Calculated properties

compound  system  method  remark  result
amorphous In-Ga oxide (In:Ga = 2:1)  O atom (bonded to 1 In and 2 Ga; 2.89 Å from the defect) at an O vacancy (charge +2; the missing O was bonded to 1 In and 2 Ga; nearest metals Ga at 2.1 Å, In at 2.4 Å, Ga at 2.6 Å, In at 3.3 Å and In at 3.3 Å)  r2SCAN meta-GGA  not checked against measurements; a learned potential made the glass; without the cell's charged background, about 0.2 eV higher per unit of positive charge; with the core hole its sign may differ  initial-state O 1s core-level shift (CLS) from the mean O binding energy in the defect-free film 0.28 eV; O 1s BE shift (initial state only, same atom, defective minus pristine) 0.28 eV
InGaZnO₄ in a low-density amorphous state at 5.53 g/cm³  O atom (bonded to 2 In and 2 Ga; 3.30 Å from the defect) at interstitial H (charge -1; as H on metal; nearest metals In at 1.8 Å, In at 2.1 Å, Zn at 2.9 Å, In at 3.4 Å and In at 3.5 Å)  r2SCAN meta-GGA  not checked against measurements; a learned potential made the glass; usually not the lowest form at this charge; without the cell's charged background, about 0.2 eV higher per unit of positive charge; with the core hole its sign may differ  initial-state O 1s core-level shift (CLS) from the mean O binding energy in the defect-free film 0.11 eV; O 1s BE shift (initial state only, same atom, defective minus pristine) -0.21 eV
amorphous 1:3:2 indium-gallium-zinc oxide  O atom (neighbours Ga at 1.80 Å (which has 4 O), Zn at 1.99 Å (4 O), In at 2.06 Å (4 O); 2.81 Å from the defect) at interstitial H (charge -1; as H on metal; nearest metals In at 1.8 Å, Ga at 2.7 Å, Ga at 2.7 Å, Zn at 2.8 Å and Zn at 2.9 Å)  r2SCAN meta-GGA  not checked against measurements; a learned potential made the glass; usually not the lowest form at this charge; without the cell's charged background, about 0.2 eV higher per unit of positive charge; with the core hole its sign may differ  initial-state O 1s core-level shift (CLS) from the mean O binding energy in the defect-free film -0.49 eV; O 1s BE shift (initial state only, same atom, defective minus pristine) -0.44 eV
amorphous In-Ga-Zn oxide (In:Ga:Zn = 3:1:2)  O atom (bonded to 3 In and 1 Zn; 3.21 Å from the defect) at interstitial H (charge +1; as a hydroxyl; nearest metals Zn at 2.4 Å, In at 2.5 Å, In at 2.7 Å, Ga at 3.0 Å and In at 3.0 Å)  r2SCAN meta-GGA  not checked against measurements; a learned potential made the glass; without the cell's charged background, about 0.2 eV higher per unit of positive charge; with the core hole its sign may differ  initial-state O 1s core-level shift (CLS) from the mean O binding energy in the defect-free film -0.43 eV; O 1s BE shift (initial state only, same atom, defective minus pristine) 0.07 eV
amorphous 1:1:4 indium-gallium-zinc oxide  O atom (neighbours Zn at 1.96 Å (which has 4 O), In at 2.07 Å (5 O), In at 2.08 Å (5 O)), quenched, defect-free, sample ID 4  r2SCAN meta-GGA  not checked against measurements; a learned potential made the glass  initial-state O 1s core-level shift (CLS) from the mean O binding energy in the defect-free film -0.25 eV
amorphous 4:2:3 indium-gallium-zinc oxide  O atom (bonded to 1 In, 1 Ga and 2 Zn; 2.97 Å from the defect) at an O vacancy (charge +2; the missing O was bonded to 3 In; nearest metals In at 2.3 Å, In at 2.4 Å, In at 2.7 Å, Ga at 3.0 Å and Zn at 3.1 Å)  r2SCAN meta-GGA  not checked against measurements; a learned potential made the glass; includes a lasting rearrangement of the glass; without the cell's charged background, about 0.2 eV higher per unit of positive charge; with the core hole its sign may differ  initial-state O 1s core-level shift (CLS) from the mean O binding energy in the defect-free film 0.05 eV; O 1s BE shift (initial state only, same atom, defective minus pristine) 0.35 eV
amorphous In-Zn oxide (In:Zn = 2:1)  O atom (bonded to 2 In and 2 Zn; 2.78 Å from the defect) at interstitial H (charge -1; as a hydroxyl; nearest metals Zn at 2.3 Å, Zn at 2.5 Å, In at 2.7 Å, In at 2.9 Å and In at 2.9 Å)  r2SCAN meta-GGA  not checked against measurements; a learned potential made the glass; it may ionize in a larger cell; metals trap two of the electrons, and in HSE06 such forms are almost never as stable as charge +1; includes a lasting rearrangement of the glass; without the cell's charged background, about 0.2 eV higher per unit of positive charge; with the core hole its sign may differ  initial-state O 1s core-level shift (CLS) from the mean O binding energy in the defect-free film 0.21 eV; O 1s BE shift (initial state only, same atom, defective minus pristine) -0.06 eV
amorphous 1:2:1 indium-gallium-zinc oxide  O atom (bonded to 2 In and 1 Ga; 2.86 Å from the defect) at an O vacancy (charge +2; the missing O was bonded to 1 In, 1 Ga and 1 Zn; nearest metals Zn at 2.1 Å, Ga at 2.7 Å, In at 2.9 Å, Zn at 3.4 Å and Ga at 3.5 Å)  r2SCAN meta-GGA  not checked against measurements; a learned potential made the glass; includes a lasting rearrangement of the glass; without the cell's charged background, about 0.2 eV higher per unit of positive charge; with the core hole its sign may differ  initial-state O 1s core-level shift (CLS) from the mean O binding energy in the defect-free film 0.04 eV; O 1s BE shift (initial state only, same atom, defective minus pristine) 0.12 eV
amorphous 2:1:1 indium-gallium-zinc oxide  O atom (bonded to 3 In and 1 Zn; 2.41 Å from the defect) at an O vacancy holding one H (charge -1; as H on metal; the missing O was bonded to 3 In and 1 Zn; nearest metals Zn at 1.8 Å, In at 2.2 Å, In at 2.7 Å, In at 2.8 Å and In at 3.4 Å)  r2SCAN meta-GGA  not checked against measurements; a learned potential made the glass; it may ionize in a larger cell; metals trap two of the electrons, and in HSE06 such forms are almost never as stable as charge +1; without the cell's charged background, about 0.2 eV higher per unit of positive charge; with the core hole its sign may differ  initial-state O 1s core-level shift (CLS) from the mean O binding energy in the defect-free film 0.81 eV; O 1s BE shift (initial state only, same atom, defective minus pristine) 0.54 eV
amorphous In-Ga-Zn oxide (In:Ga:Zn = 3:1:1)  O atom (bonded to 2 In and 1 Zn; 3.64 Å from the defect) at interstitial H (charge -1; as H on metal; nearest metals In at 1.8 Å, Zn at 1.9 Å, Ga at 2.7 Å, In at 2.9 Å and In at 3.3 Å)  r2SCAN meta-GGA  not checked against measurements; a learned potential made the glass; usually not the lowest form at this charge; without the cell's charged background, about 0.2 eV higher per unit of positive charge; with the core hole its sign may differ  initial-state O 1s core-level shift (CLS) from the mean O binding energy in the defect-free film -0.31 eV; O 1s BE shift (initial state only, same atom, defective minus pristine) 0.06 eV
amorphous In-Ga-Zn oxide (In:Ga:Zn = 2:3:1)  O atom (bonded to 2 In, 1 Ga and 1 Zn; 3.82 Å from the defect) at an O vacancy holding one H (charge +1; as H on metal; the missing O was bonded to 1 In and 2 Ga; nearest metals Ga at 1.8 Å, In at 2.2 Å, Ga at 2.9 Å, Ga at 3.4 Å and Ga at 3.6 Å)  r2SCAN meta-GGA  not checked against measurements; a learned potential made the glass; includes a lasting rearrangement of the glass; without the cell's charged background, about 0.2 eV higher per unit of positive charge; with the core hole its sign may differ  initial-state O 1s core-level shift (CLS) from the mean O binding energy in the defect-free film -0.15 eV; O 1s BE shift (initial state only, same atom, defective minus pristine) -0.17 eV
bilayer of a-HfO₂ on top of a-InGaZnO₄  model's only O atom bonded to two In and one Hf in the amorphous InGaZnO4 in a stack  PBEsol on HSE06 geometries  atoms' shifts narrowly missed their lab check; one small model of the interface  initial-state contribution to the O 1s binding-energy shift, measured from the mean line inside amorphous InGaZnO₄ -0.10 eV
amorphous 1:3:6 indium-gallium-zinc oxide  O atom (bonded to 1 In and 2 Zn; 2.57 Å from the defect) at interstitial H (charge -1; as a hydroxyl; nearest metals Zn at 2.4 Å, Ga at 2.4 Å, Zn at 2.6 Å, Ga at 2.9 Å and Zn at 3.2 Å)  r2SCAN meta-GGA  not checked against measurements; a learned potential made the glass; it may ionize in a larger cell; metals trap two of the electrons, and in HSE06 such forms are almost never as stable as charge +1; without the cell's charged background, about 0.2 eV higher per unit of positive charge; with the core hole its sign may differ  initial-state O 1s core-level shift (CLS) from the mean O binding energy in the defect-free film -0.36 eV; O 1s BE shift (initial state only, same atom, defective minus pristine) -0.10 eV
amorphous 2:2:1 indium-gallium-zinc oxide  O atom (bonded to 2 In, 1 Ga and 1 Zn; 2.66 Å from the defect) at interstitial H (charge -1; as H on metal; nearest metals In at 1.7 Å, Ga at 2.5 Å, Ga at 2.6 Å, Ga at 3.3 Å and Ga at 3.3 Å)  r2SCAN meta-GGA  not checked against measurements; a learned potential made the glass; the structure isn't a minimum in HSE06; usually not the lowest form at this charge; without the cell's charged background, about 0.2 eV higher per unit of positive charge; with the core hole its sign may differ  initial-state O 1s core-level shift (CLS) from the mean O binding energy in the defect-free film 0.06 eV; O 1s BE shift (initial state only, same atom, defective minus pristine) -0.55 eV
non-crystalline In-Ga oxide of metal composition In:Ga = 1:5  O atom (bonded to 3 Ga; 2.55 Å from the defect) at interstitial H (charge -1; as a hydroxyl; nearest metals Ga at 2.3 Å, Ga at 2.4 Å, In at 2.6 Å, Ga at 2.8 Å and Ga at 3.0 Å)  r2SCAN meta-GGA  not checked against measurements; a learned potential made the glass; metals trap two of the electrons, and in HSE06 such forms are almost never as stable as charge +1; without the cell's charged background, about 0.2 eV higher per unit of positive charge; with the core hole its sign may differ  initial-state O 1s core-level shift (CLS) from the mean O binding energy in the defect-free film -0.77 eV; O 1s BE shift (initial state only, same atom, defective minus pristine) -0.07 eV
non-crystalline In-Ga oxide of metal composition In:Ga = 1:2  O atom (bonded to 3 Ga; 1.79 Å from the defect) at an O vacancy holding two H (charge +2; as one H on metal and a hydroxyl; the missing O was bonded to 1 In and 2 Ga; nearest metals Ga at 1.8 Å, In at 2.1 Å, Ga at 2.2 Å, In at 3.3 Å and Ga at 3.6 Å)  r2SCAN meta-GGA  not checked against measurements; a learned potential made the glass; the structure isn't a minimum in HSE06; without the cell's charged background, about 0.2 eV higher per unit of positive charge; with the core hole its sign may differ  initial-state O 1s core-level shift (CLS) from the mean O binding energy in the defect-free film -0.06 eV; O 1s BE shift (initial state only, same atom, defective minus pristine) 0.09 eV
non-crystalline Ga-Zn oxide of metal composition Ga:Zn = 1:2  O atom (bonded to 3 Zn; 2.55 Å from the defect) at an O vacancy (charge 0; the missing O was bonded to 1 Ga and 3 Zn; nearest metals Zn at 1.5 Å, Ga at 1.7 Å, Zn at 2.0 Å, Zn at 3.1 Å and Zn at 3.2 Å)  r2SCAN meta-GGA  not checked against measurements; a learned potential made the glass; with the core hole its sign may differ  initial-state O 1s core-level shift (CLS) from the mean O binding energy in the defect-free film -0.56 eV; O 1s BE shift (initial state only, same atom, defective minus pristine) -0.03 eV
non-crystalline In-Zn oxide of metal composition In:Zn = 1:2  O atom (bonded to 4 In; 2.55 Å from the defect) at an O vacancy holding one H (charge +1; as H on metal; the missing O was bonded to 1 In and 2 Zn; nearest metals Zn at 1.9 Å, In at 2.0 Å, Zn at 2.0 Å, In at 3.2 Å and Zn at 3.3 Å)  r2SCAN meta-GGA  not checked against measurements; a learned potential made the glass; without the cell's charged background, about 0.2 eV higher per unit of positive charge; with the core hole its sign may differ  initial-state O 1s core-level shift (CLS) from the mean O binding energy in the defect-free film 0.12 eV; O 1s BE shift (initial state only, same atom, defective minus pristine) 0.07 eV
amorphous In-Zn oxide (In:Zn = 5:1)  O atom (bonded to 3 In; to 4 In without the defect; 2.98 Å from the defect) at interstitial H (charge -1; as H on metal; nearest metals In at 1.8 Å, In at 2.6 Å, In at 2.7 Å, In at 3.0 Å and In at 3.1 Å)  r2SCAN meta-GGA  not checked against measurements; a learned potential made the glass; usually not the lowest form at this charge; without the cell's charged background, about 0.2 eV higher per unit of positive charge; with the core hole its sign may differ  initial-state O 1s core-level shift (CLS) from the mean O binding energy in the defect-free film -0.40 eV; O 1s BE shift (initial state only, same atom, defective minus pristine) 0.01 eV
non-crystalline Ga-Zn oxide of metal composition Ga:Zn = 5:1  O atom (bonded to 2 Ga and 1 Zn; 3.10 Å from the defect) at an O vacancy holding one H (charge -1; as H on metal; the missing O was bonded to 2 Ga and 2 Zn; nearest metals Ga at 1.4 Å, Ga at 1.7 Å, Ga at 2.1 Å, Ga at 3.0 Å and Ga at 3.6 Å)  r2SCAN meta-GGA  not checked against measurements; a learned potential made the glass; metals trap two of the electrons, and in HSE06 such forms are almost never as stable as charge +1; without the cell's charged background, about 0.2 eV higher per unit of positive charge; with the core hole its sign may differ  initial-state O 1s core-level shift (CLS) from the mean O binding energy in the defect-free film 0.35 eV; O 1s BE shift (initial state only, same atom, defective minus pristine) -0.04 eV
am-Ga₂O₃  O atom (bonded to 3 Ga; 1.74 Å from the defect) at an O vacancy holding two H (charge +2; as one H on metal and a hydroxyl; the missing O was bonded to 3 Ga; nearest metals Ga at 1.8 Å, Ga at 1.9 Å, Ga at 2.4 Å, Ga at 3.1 Å and Ga at 3.5 Å)  r2SCAN meta-GGA  not checked against measurements; a learned potential made the glass; without the cell's charged background, about 0.2 eV higher per unit of positive charge; with the core hole its sign may differ  initial-state O 1s core-level shift (CLS) from the mean O binding energy in the defect-free film 0.93 eV; O 1s BE shift (initial state only, same atom, defective minus pristine) 0.50 eV
non-crystalline In-Zn oxide of metal composition In:Zn = 1:1  O atom (bonded to 1 In and 3 Zn; 3.02 Å from the defect) at interstitial H (charge -1; as a hydroxyl; nearest metals Zn at 2.5 Å, In at 2.6 Å, In at 2.7 Å, Zn at 2.8 Å and In at 2.8 Å)  r2SCAN meta-GGA  not checked against measurements; a learned potential made the glass; it may ionize in a larger cell; metals trap two of the electrons, and in HSE06 such forms are almost never as stable as charge +1; includes a lasting rearrangement of the glass; without the cell's charged background, about 0.2 eV higher per unit of positive charge; with the core hole its sign may differ  initial-state O 1s core-level shift (CLS) from the mean O binding energy in the defect-free film 0.27 eV; O 1s BE shift (initial state only, same atom, defective minus pristine) 0.17 eV
amorphous 5:1:6 indium-gallium-zinc oxide  O atom (bonded to 2 In, 1 Ga and 1 Zn; 3.05 Å from the defect) at an O vacancy holding one H (charge +1; as H on metal; the missing O was bonded to 1 In and 3 Zn; nearest metals Zn at 1.8 Å, In at 2.1 Å, Zn at 2.4 Å, Zn at 2.4 Å and In at 3.6 Å)  r2SCAN meta-GGA  not checked against measurements; a learned potential made the glass; without the cell's charged background, about 0.2 eV higher per unit of positive charge; with the core hole its sign may differ  initial-state O 1s core-level shift (CLS) from the mean O binding energy in the defect-free film 0.23 eV; O 1s BE shift (initial state only, same atom, defective minus pristine) 0.05 eV
non-crystalline In-Zn oxide of metal composition In:Zn = 1:3  O atom (bonded to 1 In and 3 Zn; 2.82 Å from the defect) at interstitial H (charge +1; as a hydroxyl; nearest metals Zn at 2.3 Å, Zn at 2.3 Å, Zn at 2.5 Å, Zn at 2.5 Å and In at 2.6 Å)  r2SCAN meta-GGA  not checked against measurements; a learned potential made the glass; without the cell's charged background, about 0.2 eV higher per unit of positive charge; with the core hole its sign may differ  initial-state O 1s core-level shift (CLS) from the mean O binding energy in the defect-free film 0.10 eV; O 1s BE shift (initial state only, same atom, defective minus pristine) 0.02 eV
non-crystalline Ga-Zn oxide of metal composition Ga:Zn = 2:1  O atom (bonded to 2 Ga and 1 Zn; 2.34 Å from the defect) at an O vacancy holding one H (charge -1; as H on metal; the missing O was bonded to 3 Ga; nearest metals Ga at 1.9 Å, Ga at 1.9 Å, Ga at 2.3 Å, Zn at 3.2 Å and Ga at 3.3 Å)  r2SCAN meta-GGA  not checked against measurements; a learned potential made the glass; metals trap two of the electrons, and in HSE06 such forms are almost never as stable as charge +1; without the cell's charged background, about 0.2 eV higher per unit of positive charge; with the core hole its sign may differ  initial-state O 1s core-level shift (CLS) from the mean O binding energy in the defect-free film 0.14 eV; O 1s BE shift (initial state only, same atom, defective minus pristine) 0.46 eV
non-crystalline In-Zn oxide of metal composition In:Zn = 1:5  O atom (bonded to 4 Zn; 3.90 Å from the defect) at an O vacancy (charge +2; the missing O was bonded to 4 Zn; nearest metals Zn at 1.7 Å, Zn at 2.1 Å, Zn at 2.9 Å, Zn at 2.9 Å and Zn at 3.0 Å)  r2SCAN meta-GGA  not checked against measurements; a learned potential made the glass; without the cell's charged background, about 0.2 eV higher per unit of positive charge; with the core hole its sign may differ  initial-state O 1s core-level shift (CLS) from the mean O binding energy in the defect-free film -0.45 eV; O 1s BE shift (initial state only, same atom, defective minus pristine) -0.10 eV
amorphous 3:2:1 indium-gallium-zinc oxide  O atom (bonded to 1 In, 1 Ga and 1 Zn; 2.65 Å from the defect) at an O vacancy holding two H (charge +2; as one H on metal and a hydroxyl; the missing O was bonded to 2 In and 1 Zn; nearest metals In at 1.9 Å, Zn at 2.3 Å, In at 2.6 Å, Ga at 2.9 Å and Ga at 3.3 Å)  r2SCAN meta-GGA  not checked against measurements; a learned potential made the glass; without the cell's charged background, about 0.2 eV higher per unit of positive charge; with the core hole its sign may differ  initial-state O 1s core-level shift (CLS) from the mean O binding energy in the defect-free film 0.23 eV; O 1s BE shift (initial state only, same atom, defective minus pristine) 0.88 eV
amorphous 2:1:2 indium-gallium-zinc oxide  O atom (neighbours Ga at 1.87 Å (which has 4 O), Ga at 1.88 Å (4 O), Zn at 2.16 Å (5 O); 1.51 Å from the defect) at an O vacancy (charge +2; the missing O was bonded to 2 In, 1 Ga and 1 Zn; nearest metals Zn at 1.9 Å, Ga at 2.0 Å, In at 2.4 Å, In at 2.6 Å and Ga at 3.3 Å)  r2SCAN meta-GGA  not checked against measurements; a learned potential made the glass; without the cell's charged background, about 0.2 eV higher per unit of positive charge; with the core hole its sign may differ  initial-state O 1s core-level shift (CLS) from the mean O binding energy in the defect-free film 0.56 eV; O 1s BE shift (initial state only, same atom, defective minus pristine) 1.05 eV